Calculated properties

Q: What does vdW-DF-cx give for Fe2Ge3Mn (Cmmm)?
A: The D(E) averaged from about 0.2 eV below to about 0.2 eV above EF is 0.682 states/eV per atom, the spin polarisation of the electronic states near the Fermi level is -48.32 % and the maximum spin magnetic moment on a single atom is 2.026 μB.